Calculated properties

When Sn2PbBaO6 [No. 38] is calculated with DFT-PBE, the density is 7.831 g/cm³, the mean distance to the nearest neighbour is 2.183 Å, the lattice constant a is 8.297 Å, the lattice constant b is 5.867 Å, the lattice constant c is 5.906 Å and the mean distance from the Ba site to its 12 nearest neighbours is 2.945 Å.
When MoWCrC2 [No. 160] is calculated with DFT-PBE, the density is 10.75 g/cm³, the mean distance to the nearest neighbour is 2.063 Å, the lattice constant a is 2.984 Å, the lattice constant c is 21.38 Å and the mean distance from the Cr site to its 3 nearest neighbours is 1.941 Å.
We ran DFT-PBE on Pb3Si2C3 [No. 38] and found that its density is 7.020 g/cm³, its mean distance to the nearest neighbour is 2.064 Å, its lattice constant a is 3.518 Å, its lattice constant b is 6.387 Å, its lattice constant c is 15.03 Å and its mean distance from the Pb site to its 2 nearest neighbours is 2.419 Å.
When AlGa2InAs4 [No. 8] is calculated with DFT-PBEsol, the density is 5.010 g/cm³, the mean distance to the nearest neighbour is 2.474 Å, the lattice constant a is 15.12 Å, the lattice constant b is 4.072 Å, the lattice constant c is 7.054 Å and the β of the conventional cell is 117.5 °.
We ran DFT-PBE on HgCdZn2Te4 [No. 111] and found that its density is 6.017 g/cm³, its mean distance to the nearest neighbour is 2.738 Å, its lattice constant a is 6.386 Å, its lattice constant c is 6.458 Å and its mean distance from the Te site to its 4 nearest neighbours is 2.778 Å.
When PtNbSe4 [No. 10] is calculated with r²SCAN+rVV10, the density is 7.387 g/cm³, the mean distance to the nearest neighbour is 2.546 Å, the lattice constant a is 5.941 Å, the lattice constant b is 3.643 Å, the lattice constant c is 6.271 Å and the β of the conventional cell is 90.53 °.
We ran DFT-PBEsol on Zn3Mg2S4Se [No. 160] and found that its density is 3.550 g/cm³, its mean distance to the nearest neighbour is 2.368 Å, its lattice constant a is 3.905 Å, its lattice constant c is 48.02 Å and its mean distance from the Mg site to its 4 nearest neighbours is 2.423 Å.
We ran DFT-PBE on Al4NiMn [No. 139] and found that its density is 3.971 g/cm³, its mean distance to the nearest neighbour is 2.473 Å, its lattice constant a is 5.876 Å, its lattice constant c is 5.366 Å and its mean distance from the Ni site to its 10 nearest neighbours is 2.515 Å.
When zinc(II) sulfide (ZnS) [No. 194] is calculated with DFT-PBE, the density is 4.809 g/cm³, the mean distance to the nearest neighbour is 2.562 Å, the lattice constant a is 3.625 Å, the lattice constant c is 5.914 Å and the shortest distance from Zn to another atom is 2.562 Å. Measurements on ZnS (phase not stated) find a density of 4.08 g/cm³ (CVD).
We ran DFT-PBE on InB2Sb3 [No. 156] and found that its density is 5.926 g/cm³, its mean distance to the nearest neighbour is 2.401 Å, its lattice constant a is 3.620 Å, its lattice constant c is 12.38 Å and its mean distance from the B site to its 4 nearest neighbours is 2.255 Å.
We ran DFT-PBEsol on gallium monoarsenide (GaAs) [No. 166] and found that its density is 5.216 g/cm³, its mean distance to the nearest neighbour is 2.456 Å, its lattice constant a is 4.005 Å, its lattice constant c is 19.89 Å and its mean distance from the As site to its 4 nearest neighbours is 2.463 Å. In the lab, GaAs (F-43m) shows a density of 5.3161 g/cm³ (298 K, given as specific gravity).
When Ga4O4TeSe [No. 65] is calculated with DFT-r2SCAN, the density is 6.423 g/cm³, the mean distance to the nearest neighbour is 2.226 Å, the lattice constant a is 5.041 Å, the lattice constant b is 11.18 Å, the lattice constant c is 5.039 Å and the mean distance from the Ga site to its 4 nearest neighbours is 2.002 Å.